ScAlN2 (space group C2/m), +3% shear strain between [010] and [100]; PBEsol; mean NN distance: 2.073 Å; shortest bond length from Al to its first coordination sphere: 2.024 Å; distance from aluminum to the furthest atom in its first coordination sphere: 2.184 Å
Te-I, +2.25% shear deformation between [1-100] and [11-20]; PBE+D3(BJ); mean NN distance: 2.914 Å; shortest bond length from Te to its first coordination sphere: 2.913 Å; distance from tellurium to the furthest atom in its first coordination sphere: 2.919 Å